Calculated properties

crystal; case; functional; remark; ΔE_ads (negative means binding) [eV]
TiBr4/fluorinated α-Al2O3(0001) (15.3 bridging F nm⁻²); 0.73 intact molecules per nm²; rev-vdW-DF2//r2SCAN+rVV10; not checked against measurements; -0.33
EtSH adsorbed on Si(111), with one H on each top Si atom; coverage 0.87 per nm², intact; ωB97M-V//r2SCAN+rVV10; not checked against measurements; -0.31
adsorbed CO2 on a dried amorphous SiO2 surface having strained, exposed Si atoms and 1.4 free OH groups per nm²; 0.69 intact molecules per nm²; RPBE-D3//r2SCAN+rVV10; "the same calculation in r2SCAN+rVV10 missed its lab check; one small patch, and a learned potential made the glass; the surface is metastable, as it has a lower form; at best metastable, as a reacted form is lower in r2SCAN+rVV10"; -0.27
H2O2 on the 0.5 ML threefold-O (2×1) precovered Mo(110) surface; 0.89 intact molecules per nm²; r2SCAN+rVV10; "not checked against measurements; at best metastable, as a reacted form is lower in r2SCAN+rVV10"; -0.97
TiCl4 adsorbed on bare diamond(100), with symmetric dimers (2×1); coverage 0.99 per nm², intact; ωB97M-V//r2SCAN+rVV10; "the same calculation in r2SCAN+rVV10 missed its lab check; partly dissociated, with a bond stretched by over 18%"; -2.16
HF bound to hydroxylated monoclinic HfO2(001), areal density of bridging OH 7.6/nm²; 0.95 intact molecules per nm²; RPA@PBEsol//r2SCAN+rVV10; "not checked against measurements; at best metastable, as a reacted form is lower in r2SCAN+rVV10"; -0.54
imidazole adsorbed on Ru(0001), with a full layer of H in fcc hollows; coverage 0.99 per nm², intact; vdW-DF2; not checked against measurements; -0.40
COS on bare TiO2 anatase (101); 0.86 intact molecules per nm²; HSE06-D3//r2SCAN+rVV10; not checked against measurements; -0.51